Simulation summary

reduced-density amorphous InGaZnO<sub>4</sub> (ρ = 5.53 g cm⁻³), In atom (bonded to 5 O at 2.05 to 2.22 Å) (the lower in coupling of 2 such), defect-free, melt-quenched sample 1; r²SCAN (remark: such values missed their lab check, which had only other elements; a learned potential made the glass); quadrupole coupling C_Q of ¹¹⁵In: -203 MHz; field-gradient asymmetry η: 0.76